Simulation summary

RPBE at r2SCAN's lattice run on ZnO (zinc oxide), Li_{Zn} defect, trigonal C_3v center, charge q = -1 finished: mean distance from Li to 4 O neighbours (for the defect's Li) = 1.927 Å